DFT (PBEsol) run on Sc5Cu2 in C2/c, neutral scandium vacancy (next to 4 Cu and 8 Sc), 28-atom cell, Sc-rich growth conditions finished: formation energy E_f = 1.6 eV
DFT (PBEsol) run on SrMgTiPt2 in I-4m2, cadmium substituting for magnesium, 1 of 5 replaced finished: energy of substitution = 0.6 eV